Simulation summary

Q: What does r²SCAN give for Li4CoN2 (#71) (remark: doubtful: two programs disagree under PBEsol)?
A: The maximum site-projected spin moment is 2.224 Bohr magnetons.

Task: estimate the PBEsol+SOC result for MgMn3SSe3 (#156).
Answer: maximum site-projected spin moment 4.358 Bohr magnetons and magnitude of the largest atomic orbital magnetic moment 0.010 Bohr magnetons

Q: What does HSEsol give for ScVTa2O8 (#3)?
A: The maximum site-projected spin moment is 1.850 Bohr magnetons.

Q: What does HSE give for LaCuF6 (R-3m)?
A: The maximum site-projected spin moment is 1.222 Bohr magnetons.

Task: estimate the GGA-PBEsol result for VSn2O6 (#136) (remark: not the ground state).
Answer: maximum site-projected spin moment 0.952 Bohr magnetons and median ħω of optical transitions 4.657 eV

Task: estimate the r²SCAN result for Cu2MnO2F (P-1).
Answer: maximum site-projected spin moment 4.350 Bohr magnetons

Q: What does GGA-PBEsol give for MgMn3Hg2Te6 (#5)?
A: The maximum site-projected spin moment is 4.247 Bohr magnetons.

Q: What does vdW-DF2 give for SrCuFe2F8 (#65)?
A: The maximum site-projected spin moment is 3.824 Bohr magnetons.

Task: estimate the r²SCAN result for Pb2IrO4 (#123) (lattice fixed to that of Ba2IrO4).
Answer: maximum site-projected spin moment 1.683 Bohr magnetons

Task: estimate the r2SCAN+rVV10 result for Ca2VO4 (#55) (FM ordering).
Answer: maximum site-projected spin moment 1.001 Bohr magnetons

Q: What does TPSS give for BaLaFeTaO6 (#8)?
A: The maximum site-projected spin moment is 0.068 Bohr magnetons.

Q: What does LAK give for wurtzite manganese(II) telluride (remark: not the ground state)?
A: The maximum site-projected spin moment is 4.449 Bohr magnetons.
In the lab, MnTe (NiAs type, P63/mmc) shows an ordered moment of 5 μB (for Mn).